Calculated properties

[DD-PBE0 on HSE06 geometries] 3C-SiC (space group F-43m, no. 216), gold substituting for silicon (Au(Si)), 3C polytype, charge -1, spin 1, about C3v symmetry, nucleus: C with 3 Si at 1.81 to 1.82 Å and 1 Au at 2.11 Å, 2.11 Å from the atom with the most spin (remark: the ground state is unsure): ¹³C isotropic hyperfine parameter a_iso = -3.50 MHz, ¹³C anisotropic hyperfine parameter b (A∥ = a + 2b) = -1.36 MHz, spin density integrated over the atom's Voronoi cell = 0.040 electrons